First-principles data

* NbNi6Ge (P-6m2): r²SCAN average Bader charge of Nb 1.23 e, average Bader charge of Ni -0.24 e, average Bader charge of Ge 0.21 e